Calculated properties

| Compound | Case | Theory | Remark | ⁷¹Ga NMR quadrupolar coupling parameter C_Q [MHz] |
|---|---|---|---|---|
| Ga-Zn-O in the amorphous phase (Ga:Zn at. ratio 5:1) | Ga atom (bonded to 4 O at 1.80 to 1.90 Å) (the lower in coupling of 2 such), quenched sample no. 3, free of defects | HSE06 on r2SCAN geometries | such values missed their lab check; a learned potential made the glass | -16.0 |